With rev-vdW-DF2, we obtain for a neutral vacancy on the Te sublattice (site 2 of 8) in WTiMo2Te8 in P1 (supercell of 24 atoms) a density of states within about 0.4 eV of the Fermi level of 0.229 states/eV per atom.
With LDA, we obtain for neutral antisite Pt on the Sc sublattice in ScPt5P in P4/mmm (supercell of 28 atoms) a density of states within about 0.4 eV of the Fermi level of 0.456 states/eV per atom.
Calculations on In on the Mg site (3-fold site) in Ba6Mg7 in R-3m (substituted fraction x = 1/14) with LDA yield a density of states within about 0.4 eV of the Fermi level of 0.986 states/eV per atom.
With EAM (force field), we obtain for the (10-10) surface of TiCu2 in P6/mmm (14.5 Å film) a surface energy of 1.65 J/m².